Relaxed structures from a DFT study of O on Sb's site at the Ga core of the 30° Shockley partial in GaSb (F-43m)

They can include metastable forms and reference structures, such as a clean host or a free molecule. Learned potentials proposed many of the starting structures, and made any amorphous part.

The defect in the dipole's cell (Ga288OSb287, charge +1), relaxed in r2SCAN:
576
Lattice="23.1983 -21.2788 1.0439 21.9976 21.2788 -0.9209 0 0 17.3492" pbc="T T T"
Sb 13.515 10.185 -0.388
Ga 16.039 11.067 -0.254
Ga 31.074 11.057 -0.317
Sb 18.605 6.638 -0.194
Sb 26.124 6.622 -0.154
Ga 21.116 7.512 -0.157
Ga 28.612 7.511 -0.205
Sb 21.086 10.166 -0.173
Sb 28.589 10.159 -0.219
Ga 23.591 11.047 -0.166
Sb 16.062 13.736 -0.233
Ga 26.091 14.588 -0.162
Sb 23.718 3.082 -0.073
Ga 18.676 3.985 -0.121
Ga 26.212 3.972 -0.102
Sb 23.592 13.703 -0.132
Ga 18.591 14.597 -0.147
Sb 26.119 17.243 -0.086
Sb 18.652 17.255 -0.066
Ga 21.175 18.155 -0.033
Sb 14.022 -0.483 0.149
Ga 16.466 0.449 0.06
Ga 23.835 0.429 0.059
Ga 33.327 4.233 0.139
Ga 14.04 -3.146 0.302
Ga 29.073 -3.097 0.267
Sb 31.694 -7.494 0.435
Sb 34.235 -3.86 0.436
Ga 11.611 -6.828 0.496
Ga 34.209 -6.553 0.534
Sb 11.63 -4.215 0.506
Sb 9.082 -7.589 0.638
Ga 6.608 -3.133 0.771
Ga 36.776 -3.047 0.933
Sb 6.649 -0.455 0.93
Ga 4.212 0.478 1.04
Sb 44.586 -0.456 1.171
Ga 42.108 0.444 1.231
Sb 4.559 3.12 1.292
Sb 36.928 -0.405 1.408
Ga 7.117 3.988 1.369
Sb 7.176 6.65 1.473
Ga 37.324 4.068 1.561
Sb 37.349 6.697 1.647
Ga 9.713 7.501 1.689
Sb 12.363 3.045 1.831
Sb 32.334 10.226 1.84
Ga 12.253 11.1 1.753
Sb 34.866 3.177 1.886
Sb 14.812 6.637 1.865
Ga 32.323 7.596 1.859
Sb 17.309 10.183 1.931
Sb 10.369 -0.675 2.003
Ga 14.871 3.977 1.953
Sb 22.373 6.624 2.023
Sb 29.86 6.647 1.965
Ga 17.33 7.522 1.958
Ga 24.871 7.505 2.018
Sb 24.841 10.157 2
Ga 27.337 11.04 1.96
Ga 19.827 11.053 1.993
Sb 19.839 13.711 2.026
Sb 27.331 13.689 1.987
Ga 22.35 14.595 2.047
Sb 19.948 3.091 2.072
Sb 27.416 3.081 2.102
Ga 22.45 3.971 2.085
Ga 29.873 3.999 2.097
Sb 22.4 17.252 2.129
Ga 24.907 18.15 2.11
Sb 25.133 -0.459 2.221
Sb 32.494 -0.451 2.157
Ga 20.102 0.442 2.247
Ga 27.624 0.43 2.186
Sb 20.171 -18.165 2.299
Ga 22.7 -17.269 2.301
Sb 17.615 -0.451 2.289
Ga 12.738 0.437 2.262
Sb 22.812 -14.617 2.409
Ga 25.33 -13.731 2.427
Sb 20.33 -7.526 2.45
Ga 22.832 -6.644 2.436
Sb 22.773 -3.99 2.37
Ga 17.758 -3.105 2.393
Ga 25.276 -3.111 2.378
Ga 17.846 -13.708 2.478
Sb 17.85 -11.061 2.508
Sb 25.359 -11.072 2.464
Ga 20.35 -10.179 2.464
Ga 27.877 -10.191 2.515
Sb 27.873 -7.532 2.492
Ga 15.318 -6.666 2.528
Sb 15.277 -4.011 2.478
Sb 30.349 -3.985 2.483
Ga 32.86 -3.07 2.538
Ga 12.854 -10.228 2.65
Ga 30.389 -6.645 2.578
Ga 10.339 -3.265 2.613
Sb 32.939 -11.096 2.684
Sb 12.838 -7.585 2.685
Sb 35.475 -7.497 2.738
Ga 34.796 0.643 2.688
Ga 7.825 -6.716 2.825
Sb 7.843 -4.073 2.884
Ga 38.01 -6.659 2.98
Ga 8.109 0.449 2.991
Sb 38.071 -3.999 3.067
Ga 40.617 -3.133 3.162
Sb 3.046 -0.459 3.213
Ga 0.571 0.453 3.273
Sb 40.89 -0.478 3.389
Ga 38.424 0.383 3.489
Sb 8.426 3.066 3.525
Sb 38.533 3.077 3.674
Ga 36.109 7.568 3.838
Ga 10.996 3.883 3.921
Sb 10.991 6.574 3.892
Ga 33.599 4.172 4.023
Sb 33.59 6.779 4
Ga 13.512 7.501 4.006
Sb 13.514 10.181 3.951
Ga 31.082 11.072 4.036
Sb 18.6 6.634 4.148
Ga 28.616 7.53 4.143
Sb 28.591 10.177 4.123
Ga 16.038 11.058 4.092
Sb 16.06 13.723 4.121
Sb 16.16 3.092 4.167
Sb 31.193 3.085 4.196
Ga 18.678 3.977 4.226
Sb 26.13 6.627 4.19
Ga 21.113 7.507 4.187
Sb 21.088 10.164 4.165
Ga 23.595 11.047 4.176
Sb 23.604 13.705 4.205
Ga 18.584 14.592 4.199
Ga 26.108 14.592 4.177
Sb 26.156 17.251 4.248
Ga 31.266 0.401 4.341
Sb 23.701 3.083 4.277
Ga 26.18 3.975 4.27
Sb 18.643 17.249 4.29
Ga 21.161 18.147 4.314
Sb 21.399 -0.452 4.403
Sb 28.8 -0.462 4.412
Ga 16.301 0.446 4.43
Ga 23.885 0.433 4.386
Sb 23.961 -18.16 4.466
Ga 19.014 -17.274 4.532
Ga 26.493 -17.263 4.5
Ga 21.514 -3.104 4.53
Sb 13.798 -0.476 4.543
Sb 19.079 -14.618 4.624
Sb 26.583 -14.607 4.6
Ga 21.578 -13.725 4.592
Sb 21.596 -11.068 4.629
Ga 24.103 -10.185 4.631
Sb 24.087 -7.53 4.616
Ga 26.598 -6.655 4.646
Ga 19.08 -6.644 4.621
Sb 19.022 -3.992 4.56
Sb 26.543 -4 4.571
Ga 14.015 -3.126 4.642
Ga 29.048 -3.108 4.616
Ga 29.111 -13.728 4.673
Sb 29.15 -11.064 4.698
Ga 16.609 -10.179 4.69
Sb 16.586 -7.532 4.684
Sb 14.121 -11.082 4.787
Ga 31.677 -10.183 4.825
Sb 31.695 -7.505 4.771
Ga 11.552 -6.654 4.843
Sb 34.246 -3.885 4.772
Ga 34.216 -6.572 4.871
Sb 11.527 -3.983 4.858
Sb 9.072 -7.565 4.982
Ga 6.67 -3.153 5.106
Ga 36.817 -3.09 5.236
Sb 6.915 -0.484 5.209
Ga 34.899 0.68 5.199
Ga 4.414 0.45 5.33
Sb 44.513 -0.463 5.543
Ga 42.037 0.443 5.618
Sb 4.574 3.11 5.612
Sb 37.192 -0.471 5.679
Ga 7.122 3.979 5.684
Sb 7.183 6.644 5.798
Ga 37.347 4.067 5.855
Sb 37.368 6.7 5.972
Ga 9.717 7.498 6.02
Sb 34.888 3.186 6.071
Ga 12.252 11.097 6.092
Sb 12.321 3.026 6.187
Sb 14.797 6.621 6.208
Ga 32.34 7.595 6.193
Sb 32.34 10.223 6.19
Ga 14.848 3.954 6.297
Ga 29.928 3.989 6.344
Sb 29.878 6.642 6.294
Ga 17.319 7.509 6.3
Sb 17.305 10.172 6.273
Sb 24.843 10.155 6.344
Ga 19.825 11.044 6.33
Ga 27.34 11.033 6.31
Sb 27.327 13.681 6.338
Sb 32.748 -0.386 6.433
Sb 19.961 3.094 6.419
Sb 27.455 3.085 6.432
Ga 22.464 3.972 6.447
Sb 22.38 6.624 6.366
Ga 24.88 7.502 6.363
Sb 19.844 13.702 6.361
Ga 22.354 14.592 6.381
Ga 24.918 18.155 6.435
Ga 20.134 0.444 6.548
Sb 22.412 17.249 6.459
Sb 17.653 -0.453 6.563
Sb 25.101 -0.46 6.592
Ga 27.578 0.431 6.574
Sb 20.251 -18.17 6.682
Ga 22.755 -17.266 6.664
Sb 22.77 -3.989 6.715
Ga 17.764 -3.105 6.719
Ga 25.271 -3.111 6.721
Sb 22.824 -14.61 6.753
Ga 17.86 -13.701 6.807
Ga 25.334 -13.717 6.77
Sb 17.858 -11.054 6.849
Sb 25.367 -11.06 6.803
Ga 20.355 -10.173 6.804
Sb 20.329 -7.521 6.795
Sb 27.886 -7.519 6.83
Ga 22.83 -6.642 6.78
Sb 15.282 -4.009 6.799
Sb 30.375 -3.963 6.814
Ga 12.571 0.42 6.762
Ga 27.885 -10.18 6.856
Ga 15.326 -6.662 6.855
Ga 30.405 -6.628 6.91
Ga 32.889 -3.025 6.856
Sb 32.938 -11.101 7.021
Ga 12.852 -10.219 6.956
Sb 12.843 -7.581 6.955
Sb 35.47 -7.503 7.083
Ga 10.309 -3.262 7.138
Ga 7.825 -6.739 7.188
Ga 38.001 -6.656 7.33
Sb 7.821 -4.096 7.266
Sb 38.048 -3.993 7.427
Ga 40.592 -3.124 7.51
Sb 3.107 -0.454 7.475
Ga 7.937 0.477 7.497
Ga 0.632 0.454 7.552
Sb 10.29 -0.669 7.75
Sb 40.778 -0.461 7.782
Ga 38.298 0.477 7.919
Sb 8.384 3.091 7.879
Sb 38.539 3.137 7.999
Ga 33.621 4.055 8.246
Sb 10.98 6.583 8.234
Ga 36.12 7.572 8.163
Ga 10.971 3.896 8.269
Sb 33.63 6.691 8.301
Ga 13.505 7.505 8.346
Sb 13.512 10.185 8.291
Ga 31.092 11.028 8.397
Ga 16.038 11.061 8.431
Sb 16.172 3.087 8.501
Sb 31.19 3.119 8.51
Sb 18.604 6.638 8.484
Sb 26.143 6.618 8.535
Ga 21.115 7.512 8.523
Ga 28.636 7.498 8.48
Sb 28.599 10.148 8.467
Sb 21.085 10.167 8.505
Ga 23.59 11.047 8.513
Sb 16.064 13.728 8.461
Sb 23.592 13.703 8.546
Ga 18.592 14.591 8.53
Ga 26.091 14.588 8.516
Ga 31.42 0.474 8.585
Sb 23.748 3.086 8.629
Ga 18.674 3.985 8.559
Ga 26.255 3.968 8.624
Sb 18.659 17.248 8.613
Sb 26.12 17.243 8.591
Ga 21.18 18.151 8.644
Sb 28.927 -0.447 8.708
Ga 16.465 0.449 8.736
Ga 23.848 0.433 8.748
Sb 23.999 -18.162 8.819
Ga 26.522 -17.265 8.84
Sb 14.021 -0.484 8.824
Sb 21.355 -0.447 8.758
Ga 19.038 -17.265 8.872
Sb 26.593 -14.608 8.933
Ga 21.584 -13.719 8.931
Sb 19.011 -3.985 8.901
Sb 26.559 -3.985 8.907
Ga 21.506 -3.099 8.872
Ga 29.07 -3.098 8.946
Sb 19.084 -14.609 8.962
Ga 29.121 -13.736 9.006
Sb 21.606 -11.064 8.967
Sb 29.153 -11.069 9.036
Ga 16.6 -10.179 9.027
Ga 24.111 -10.178 8.97
Sb 16.573 -7.529 9.025
Sb 24.1 -7.522 8.953
Ga 19.068 -6.638 8.962
Ga 26.61 -6.642 8.982
Ga 14.04 -3.147 8.978
Sb 14.102 -11.06 9.122
Sb 31.69 -7.505 9.109
Sb 34.225 -3.882 9.108
Ga 31.677 -10.183 9.162
Ga 11.611 -6.829 9.173
Ga 34.207 -6.568 9.211
Sb 11.63 -4.216 9.182
Sb 9.089 -7.61 9.332
Ga 6.609 -3.133 9.449
Ga 36.772 -3.053 9.586
Sb 6.649 -0.455 9.607
Ga 4.212 0.479 9.717
Sb 44.602 -0.461 9.846
Ga 42.129 0.441 9.903
Sb 4.558 3.121 9.971
Ga 7.116 3.99 10.045
Sb 36.96 -0.409 10.057
Sb 7.175 6.652 10.15
Ga 37.367 4.061 10.192
Sb 37.366 6.698 10.308
Sb 34.882 3.26 10.389
Ga 9.713 7.503 10.366
Ga 12.252 11.106 10.432
Sb 12.358 3.045 10.504
Sb 14.809 6.637 10.54
Ga 32.405 7.475 10.539
Sb 32.369 10.138 10.537
Ga 14.865 3.977 10.626
Sb 29.91 6.622 10.643
Ga 17.327 7.52 10.636
Sb 17.308 10.18 10.612
Ga 27.339 11.037 10.635
Sb 10.368 -0.676 10.677
Sb 19.951 3.091 10.749
Sb 22.376 6.624 10.7
Ga 24.876 7.505 10.694
Sb 24.842 10.157 10.677
Ga 19.825 11.054 10.669
Sb 19.839 13.712 10.704
Sb 27.333 13.687 10.663
Ga 22.349 14.596 10.724
Sb 32.536 -0.429 10.845
Sb 27.56 3.09 10.797
Ga 22.454 3.971 10.767
Ga 30.077 3.976 10.77
Sb 22.4 17.253 10.808
Ga 24.906 18.151 10.786
Sb 25.163 -0.447 10.905
Ga 12.736 0.437 10.936
Ga 20.102 0.442 10.923
Ga 27.663 0.435 10.876
Sb 20.25 -18.172 11.027
Ga 22.756 -17.267 11.007
Sb 22.783 -3.981 11.048
Sb 17.614 -0.451 10.965
Sb 22.825 -14.612 11.092
Ga 17.855 -13.7 11.142
Ga 25.339 -13.725 11.108
Sb 25.366 -11.066 11.143
Ga 20.358 -10.171 11.137
Sb 20.336 -7.519 11.126
Ga 22.839 -6.635 11.113
Ga 17.758 -3.104 11.07
Ga 25.288 -3.1 11.058
Sb 17.86 -11.053 11.181
Ga 27.882 -10.184 11.192
Sb 27.879 -7.524 11.169
Ga 15.318 -6.666 11.206
Sb 15.277 -4.011 11.155
Sb 30.358 -3.973 11.157
Ga 32.87 -3.053 11.206
Ga 34.827 0.762 11.187
Ga 12.851 -10.222 11.324
Ga 30.395 -6.634 11.25
Ga 10.338 -3.265 11.288
Sb 32.939 -11.092 11.362
Sb 12.836 -7.582 11.363
Sb 35.473 -7.488 11.421
Ga 7.827 -6.718 11.504
Sb 7.844 -4.075 11.562
Ga 38.003 -6.633 11.664
Ga 8.11 0.451 11.666
Sb 38.052 -3.964 11.752
Ga 40.613 -3.137 11.834
Sb 3.047 -0.459 11.891
Ga 0.573 0.454 11.954
Sb 40.91 -0.487 12.058
Ga 38.452 0.374 12.143
Sb 8.428 3.068 12.2
Sb 38.53 3.057 12.311
Ga 36.129 7.589 12.497
Ga 10.996 3.884 12.596
Sb 10.992 6.576 12.567
Sb 13.514 10.184 12.627
Sb 33.678 6.646 12.727
Ga 13.513 7.503 12.681
Ga 31.096 11.049 12.694
Sb 16.154 3.09 12.838
Ga 33.97 3.995 12.771
Sb 18.598 6.631 12.821
Ga 28.631 7.52 12.795
Sb 21.086 10.165 12.839
Sb 28.6 10.168 12.792
Ga 16.035 11.067 12.767
Ga 23.592 11.05 12.847
Sb 16.056 13.736 12.797
Ga 26.106 14.594 12.848
Sb 23.73 3.085 12.941
Sb 31.413 3.085 12.939
Ga 18.669 3.975 12.895
Ga 26.224 3.968 12.917
Sb 26.143 6.622 12.857
Ga 21.11 7.509 12.857
Sb 23.603 13.707 12.879
Ga 18.582 14.597 12.876
Sb 26.156 17.253 12.923
Sb 18.636 17.254 12.968
Ga 21.155 18.151 12.989
Sb 21.402 -0.451 13.076
Sb 28.864 -0.445 13.096
Ga 16.296 0.445 13.103
Ga 23.888 0.435 13.056
Ga 31.346 0.415 13.063
Sb 23.984 -18.161 13.172
Ga 19.013 -17.269 13.218
Ga 26.51 -17.26 13.192
Sb 19.024 -3.993 13.236
Sb 26.562 -3.987 13.249
Ga 21.515 -3.103 13.206
Sb 13.794 -0.477 13.217
Sb 19.071 -14.619 13.296
Sb 26.59 -14.603 13.28
Ga 21.576 -13.724 13.27
Sb 21.595 -11.068 13.305
Ga 24.105 -10.18 13.308
Sb 24.094 -7.524 13.292
Ga 19.081 -6.645 13.297
Ga 26.607 -6.642 13.324
Ga 14.013 -3.127 13.317
Ga 29.072 -3.09 13.299
Ga 29.116 -13.722 13.352
Sb 29.155 -11.056 13.376
Ga 16.615 -10.181 13.364
Sb 16.589 -7.535 13.36
Sb 31.698 -7.49 13.447
Sb 34.234 -3.856 13.448
Sb 14.127 -11.071 13.456
Ga 31.68 -10.171 13.503
Ga 11.549 -6.654 13.518
Sb 11.526 -3.984 13.534
Ga 34.215 -6.551 13.553
Sb 9.077 -7.582 13.652
Ga 35.047 1.145 13.667
Ga 6.669 -3.146 13.778
Ga 36.771 -2.998 13.9
Sb 6.915 -0.479 13.883
Ga 4.415 0.452 14.007
O 35.226 3.121 13.998
Sb 44.504 -0.459 14.222
Sb 37.147 -0.35 14.341
Ga 42.025 0.447 14.297
Sb 4.587 3.11 14.297
Ga 36.99 3.858 14.352
Ga 7.132 3.981 14.364
Sb 7.188 6.646 14.474
Sb 37.263 6.551 14.617
Ga 9.721 7.502 14.696
Ga 32.339 7.564 14.828
Ga 12.255 11.105 14.766
Sb 12.322 3.026 14.861
Sb 14.798 6.621 14.881
Sb 17.306 10.172 14.943
Sb 32.347 10.2 14.853
Ga 14.848 3.953 14.97
Ga 29.966 4.001 14.977
Sb 22.377 6.624 15.031
Sb 29.871 6.645 14.965
Ga 17.319 7.509 14.972
Ga 24.876 7.504 15.021
Sb 24.84 10.156 15.01
Ga 19.825 11.046 15.003
Ga 27.336 11.034 14.97
Sb 19.844 13.704 15.035
Sb 27.326 13.683 15.006
Sb 32.929 -0.171 15.133
Sb 19.954 3.092 15.081
Sb 27.483 3.083 15.086
Ga 22.456 3.971 15.095
Ga 22.353 14.595 15.054
Sb 22.409 17.253 15.133
Ga 24.916 18.156 15.108
Sb 17.648 -0.455 15.235
Ga 20.129 0.442 15.217
Ga 27.584 0.427 15.232
Sb 25.103 -0.462 15.26
Sb 20.219 -18.167 15.373
Ga 22.738 -17.261 15.352
Sb 22.822 -14.606 15.43
Ga 25.337 -13.709 15.447
Sb 22.766 -4 15.389
Ga 17.76 -3.108 15.392
Ga 25.27 -3.115 15.393
Ga 12.571 0.421 15.437
Ga 17.784 -13.796 15.479
Sb 17.816 -11.121 15.521
Sb 25.376 -11.049 15.479
Ga 20.321 -10.213 15.478
Ga 27.897 -10.158 15.532
Sb 20.313 -7.55 15.469
Sb 27.91 -7.489 15.505
Ga 15.324 -6.667 15.529
Ga 22.818 -6.658 15.454
Sb 15.279 -4.014 15.473
Sb 30.437 -3.886 15.492
Ga 32.962 -2.872 15.535
Ga 12.853 -10.224 15.626
Sb 12.841 -7.585 15.629
Ga 30.436 -6.572 15.587
Sb 32.942 -11.094 15.696
Sb 35.471 -7.49 15.757
Ga 7.821 -6.73 15.845
Ga 10.308 -3.261 15.812
Sb 7.82 -4.09 15.934
Ga 37.993 -6.615 15.992
Sb 38.025 -3.94 16.084
Sb 3.102 -0.452 16.149
Ga 40.578 -3.11 16.183
Ga 0.626 0.455 16.229
Ga 7.939 0.477 16.171
Sb 10.292 -0.669 16.425
Sb 40.754 -0.448 16.46
Ga 38.265 0.475 16.616
Sb 8.391 3.09 16.556
Sb 38.297 3.132 16.605
Ga 36.137 7.546 16.827
Ga 10.977 3.897 16.946
Sb 10.984 6.583 16.908
Sb 33.609 6.762 16.997
Ga 13.509 7.505 17.019
Ga 31.413 0.451 17.24
Sb 16.173 3.087 17.174
Sb 31.043 3.091 17.226
Sb 21.345 -0.453 17.426
Sb 28.911 -0.446 17.377
Sb 23.993 -18.162 17.494
Ga 18.87 -17.276 17.497
Ga 26.519 -17.263 17.514
Ga 21.5 -3.106 17.542
Sb 19.046 -14.627 17.635
Sb 26.595 -14.606 17.606
Ga 21.56 -13.734 17.601
Sb 21.59 -11.076 17.64
Ga 24.101 -10.186 17.642
Sb 24.095 -7.529 17.626
Ga 19.062 -6.649 17.634
Sb 19.006 -3.993 17.573
Sb 26.56 -3.987 17.579
Ga 29.123 -13.733 17.679
Sb 29.156 -11.064 17.709
Ga 16.593 -10.195 17.698
Sb 16.567 -7.542 17.696
Ga 26.608 -6.644 17.654
Sb 14.096 -11.081 17.789
Ga 31.68 -10.176 17.834
